Simulation summary

Task: estimate the DFT (PBEsol) result for Ga2Ni4Ir2C (P4/mmm, tetragonal).
Answer: E_form -0.21 eV atom⁻¹

Q: What does MS1 give for Ti4NbCu3 (P4/mmm)?
A: The near-Fermi-level density of states (DOS, window half-width ≈ 0.2 eV) is 0.967 states/eV per atom, the spin polarization around the Fermi energy is 4.45 % and the largest single-site spin moment (m_max) is 0.792 μB.

Q: What does DFT-LDA give for TlY3 (Pm-3m, cubic) ((111) plane strained biaxially by -1.5%)?
A: The volume per atom is 25.6 Å^3/atom.

Task: estimate the DFT (r2SCAN) result for AgNi2S4 (P2/m, monoclinic) (-2.4% biaxial (001) strain at constant perpendicular cell length).
Answer: near-Fermi-level density of states (DOS, window half-width ≈ 0.4 eV) 0.341 states/eV per atom and direction-averaged in-plane stress σip (positive for tension) -5.290 GPa

Task: estimate the r2SCAN+rVV10 result for NbSTe (Cm, monoclinic) (at 3 gigapascals).
Answer: largest S–ligand distance in the first coordination shell 2.522 Å and volumetric strain -6.578 %

Q: What does DFT (r2SCAN) give for MoHfN2 (P-6m2, hexagonal) (at 4 gigapascals)?
A: The near-Fermi-level density of states (DOS, window half-width ≈ 0.2 eV) is 0.348 states/eV per atom.

Q: What does DFT (PBEsol) give for Hf2NbVO8F2 (Cm) (at 2 GPa)?
A: The calculated lowest direct bandgap is 3.130 eV.

Q: What does hybrid DFT (HSE06) give for Ga2Se2Te (I41md) (+1.5% biaxial strain in the (001) plane)?
A: The calculated lowest direct bandgap is 2.642 eV, the elastic strain energy is 2.188 meV/atom and the direction-averaged in-plane stress σip (positive for tension) is 0.893 GPa.

Task: estimate the r2SCAN+rVV10 result for GaAlB6N8 (Pmm2) (at 1 GPa).
Answer: cell parameter a 2.640 Å, unit cell dimension b 12.46 Å, cell length c 4.719 Å, ρ_calc 2.927 g cm⁻³ and avg. NN distance rNN 1.499 Å

Task: estimate the PET-OMAD-S (machine-learned potential) result for BaMgCu (P4/nmm) (-2% biaxial strain in the (001) plane).
Answer: elastic strain energy 3.666 meV/atom and direction-averaged in-plane stress σip (positive for tension) -1.019 GPa

Task: estimate the evGW@r2SCAN result for C2I4O2Pt2 (C2/c, monoclinic).
Answer: calculated lowest direct bandgap 3.958 eV

Task: estimate the DFT (r2SCAN) result for GaVO4 (I41/amd).
Answer: volume per atom 11.6 Å^3/atom

Q: What does SevenNet-l3i5 (machine-learned potential) give for Al3CoTi2 (R-3m, rhombohedral)?
A: The bulk modulus K is 130 GPa.

Q: What does HSEsol give for CuCo (Pm-3m, cubic)?
A: The near-Fermi-level density of states (DOS, window half-width ≈ 0.2 eV) is 0.440 states/eV per atom, the spin polarization around the Fermi energy is -50.09 % and the largest single-site spin moment (m_max) is 2.167 μB.

Q: What does hybrid DFT (HSE06) give for Ta2Au2C (R-3m)?
A: The second-order elastic constant C33 is 306.3 GPa, the second-order elastic constant C44 is 76.71 GPa, the polycrystalline Poisson's ratio ν (Hill average) is 0.362, the longitudinal wave speed cL in a polycrystal is 4.127 km/s, the speed of sound (shear waves, polycrystal) is 1.920 km/s and the Debye temperature from elastic wave velocities is 259.1 K.

Q: What does MACE-MPA-0 (machine-learned potential) give for Cu4PtPd3 (P4/mmm, tetragonal) (P4/mmm site ordering, fraction of unlike pairs = 50%)?
A: The energy difference ΔE with respect to the Im-3m ordered configuration is 2.318 meV/atom.

Task: estimate the DFT (r2SCAN) result for Au8W (I4/mmm, tetragonal) (remark: doubtful: it includes the strain energy of another functional's geometry).
Answer: E_form 0.28 eV atom⁻¹

Task: estimate the N12 result for Au6LaSi2 (P4/mmm, tetragonal).
Answer: volume per atom 18.2 Å^3/atom

Q: What does LAK give for SrMg2InGe (I4mm) (remark: doubtful: it includes the strain energy of another functional's geometry)?
A: The E_form is -0.38 eV atom⁻¹.

Q: What does hybrid DFT (HSE06) give for CaSrBa2P2O (Cmcm, orthorhombic)?
A: The volume per atom is 27.0 Å^3/atom.

Q: What does hybrid DFT (HSE06) give for Ag2SrSiTe4 (I222, orthorhombic)?
A: The calculated bandgap energy is 0.33 eV.

Q: What does hybrid DFT (HSE06) give for TlCoRhTi (I-4m2, tetragonal) (remark: doubtful: it includes the strain energy of another functional's geometry)?
A: The E_form is -0.41 eV atom⁻¹.

Q: What does MS-B86bl give for Mg4Au3 (I4/mmm, tetragonal)?
A: The near-Fermi-level density of states (DOS, window half-width ≈ 0.2 eV) is 0.309 states/eV per atom.

Task: estimate the hybrid DFT (HSE06) result for PtNb (Pnma, orthorhombic).
Answer: E_form -0.68 eV atom⁻¹